r2SCAN+U run on tetragonal NiBaF5 [P42/mmc] finished: density = 3.90 g/cc